Calculated properties

According to r²SCAN, interstitial O paired with substitutional Au (O_i–Au_Si) in Si (q = -1) (remark: such values missed their lab check; one k-point can split like atoms by about 0.3 eV; the frozen core may make Si's shifts 10 to 20% too large) has an average change in silicon 2p binding energy from its perfect-crystal value for 2 atoms 4.1 Å from the defect center (initial-state approximation) of -0.45 eV, an initial-state ΔE_B(Si 2p) w.r.t. perfect crystal (avg. of 2 atoms at r = 4.7 Å from defect center, lower-valued of 2 site types at this r) of -0.36 eV, an initial-state chemical shift of the silicon 2p binding energy, referenced to the perfect lattice, for the atom with the higher value of 2 distinct kinds lying 4.7 Å from the centre of the defect of -0.26 eV and a Si 2p binding energy shift relative to defect-free bulk in the initial-state approximation (single atom 4.9 Å from the defect centre) of -0.10 eV.